| crystal | symmetry | method | remark | magnetic moment [μ_B/atom] |
|---|---|---|---|---|
| TiCu₂PbS₄ | P3₁21, no. 152 | HSE | - | 0.00 |
| FeSi-type osmium monosilicide | P2₁3, no. 198 | r²SCANh | - | 0.00 |
| stannite-type CZGSe | - | HSE | - | 0.00 |
| AlPaBr8 | Pm | r²SCAN | - | 0.00 |
| Al₂Mg₃N₄ | P6₃/mmc, no. 194 | HSE | - | 0.00 |
| Hf18Ti19Si17 | R3m | r²SCAN | - | 0.00 |
| GaCu₄MnBa₄ | P2/m, no. 10 | r²SCAN+rVV10 | the magnetic order is undecided | 0.00 |
| TiHfMnLaO₆ | P2/c, no. 13 | r²SCAN | the magnetic order is undecided | 0.00 |
| Ag4SnGe3P4H12I8Br4 | P1 | HSE | - | 0.00 |
| Sc₅AsSe₄ | Immm, no. 71 | r²SCAN | - | 0.00 |
| PtBe₁₁Se₁₂ | Fdd2, no. 43 | r²SCAN | - | 0.00 |
| Cs4In3AlSi2P8 | I222 | r²SCAN+rVV10 | - | 0.00 |
| Y₉C₃O₂NF₆ | Cm, no. 8 | r²SCAN | - | 0.00 |
| Y2Hf4Ga3N3 | Cmcm | r²SCAN | - | 0.00 |
| Mg₆Sb₂Te₃ | Imm2, no. 44 | r²SCAN+rVV10 | - | 0.00 |
| Cs2NaYH3F3 | P4/mmm | r²SCAN | - | 0.00 |